Within PBEsol, the band of the O-H stretch of OH bonded to Si (one mode per cell) at the reacting site after the step O-HfBr3* + H → O-HfBr2* + HBr (earlier: HfBr4 binds at O-H and loses Br as HBr) on α-cristobalite SiO2(101) with 4.9 single silanols per nm² (1.6 nm² cell) (remark: the product may have lower forms) is found to have a mean length of the bonds involved in the stretch of 0.972 angstrom.